Calculated properties

Task: estimate the r²SCAN result for monoclinic Er2HoCeN4 (space group P2/m).
Answer: total magnetisation with the Ho and Er 4f moments omitted 0.57 μB per formula unit, magnetization excluding the 4f moments of Ho and Er 0.057 T and P(E_F) (%) without the 4f moments of Ho and Er 70